Calculated properties

MnO2 (Pnnm, orthorhombic), biaxial ε∥ = +1%, (001) plane by PET-OMat-S (machine-learned potential) -> E_strain 1.964 meV per atom, average of the two in-plane principal stresses (tension taken as positive) 3.162 GPa
Ba2TlPCl2 (P-6m2, hexagonal), biaxial ε∥ = +3%, (0001) plane by MS2 -> E_strain 10.36 meV per atom, average of the two in-plane principal stresses (tension taken as positive) 1.663 GPa